DFT results

Within rev-vdW-DF2, the band of the O-H stretch of weakly hydrogen-bonded OH bonded to Si (the lower in wavenumber of 2 such; 2 modes per cell) at the reacting site before the step O-H* + SiMe3(NC4H8) → O-SiMe2(NC4H8)* + CH4 on α-cristobalite SiO2(101) surface with 4.9 single silanol groups per nm² (1.6 nm² supercell) (remark: such values missed their lab check in r2SCAN+rVV10) is found to have a harmonic freq. (intensity-weighted avg.) of 3539 cm⁻¹.